| crystal | case | functional | remark | result |
|---|---|---|---|---|
| Si(100)-(2×1), with one H on each dimer atom | band of the Hf-O stretch of O bonded to C and Hf (mixed with the O-C stretch of CH3 bonded to O; 2 modes per cell) at the reacting site after the step Si-H* + Hf(OMe)4 → Si-Hf(OMe)3* + MeOH, 1.2 nm² cell | DFT (PBEsol) | not checked against measurements; the product may have lower forms; rough, from few k-points | infrared band strength per cell, summed over the two in-plane axes 72 km/mol |
| Al(N(CH₃)₂)2* on Al/Ru-terminated RuAl(110) | - | rev-vdW-DF2 | - | adsorbate net charge from Bader charge analysis 0.53 e; ΔΦ upon adsorption (1 adsorbate per 1.01 nm²) -0.92 eV; highest harmonic wavenumber of the adsorbate 3072 cm^-1 |